Computed values

Within DFT-r2SCAN, an orthorhombic Hf₂N₂Se(010) slab (Immm, No. 71) (thickness t = 12.3 Å) is found to have an ionization energy of 5.5 eV.
Within DFT-HSE06, a (0001) film of Mg3Bi2 (about 14 Å thick) is found to have an electron affinity of 4.6 eV.
a trigonal BaGaGeH(112̄0) slab (P3m1, No. 156) (thickness t = 8.6 Å) was studied in HISS+SOC, where its ionization energy equals 4.0 eV.
Within DFT-HSE06, CaLaAl2Si2 (P-3m1) is found to have a density of states within about 0.4 eV of the Fermi level of 0.337 states/eV per atom.
a tetragonal HfAgZn(100) slab (I4mm, No. 107) (thickness t = 7.6 Å) was studied in LDA (VWN), where its calculated band gap equals 0.0 eV.
KNaCdSnS4 (I-4) was studied in DFT-HSE06, where its calculated smallest direct gap equals 3.068 eV and its hole mass (harmonic mean over directions) equals 0.961 m_e.
Within DFT-r2SCAN, a neutral Cu interstitial defect (Cuᵢ) in orthorhombic TaVO₅ (Pmc2₁, No. 26) (periodic cell with 28 atoms) is found to have a net spin moment of the cell of 1 μB and a largest spin moment on one atom of 0.464 μB.
Within HISS, the (100) surface of Sr2Sc2Bi2S (I4/mmm) (12.2 Å film) is found to have a density of states within about 0.2 eV of the Fermi level of 0.523 states/eV per atom.
Within PBEsol+DMFT, substitutional Ni on the Zn site (Ni_Zn) in chalcopyrite ZnGeAs₂ (I4̄2d, No. 122) (dopant: Ni, 25%) (remark: doubtful: the cells may be in different spin or electronic states, so their differences needn't come from the stated change) is found to have a largest lasting moment of a d shell in the paramagnet of 0.033 μB and a largest instantaneous moment of a d shell of 0.669 μB.
Within PET-MAD-S 1.6 (machine-learned potential), neutral antisite Ti on the Sn sublattice (Ti_Sn) in cubic Ti₂NbSn (Fm3̄m, No. 225) (relative to the pure elements, supercell of 32 atoms) is found to have a formation energy of 1.4 eV.
monoclinic Ga₆PAs₅ (C2, No. 5) was studied in DFT-HSE06, where its lattice constant a equals 12.62 Å, its lattice constant b equals 5.641 Å, its lattice constant c equals 7.990 Å, its density equals 5.070 g/cm³, its mean distance to the nearest neighbour equals 2.423 Å and its β of the conventional cell equals 108.4 °.
a tetragonal LaNb₂Al₄(100) slab (I4/mmm, No. 139) (thickness t = 3.5 Å) was studied in SG4, where its density of states within about 0.2 eV of the Fermi level equals 1.347 states/eV per atom.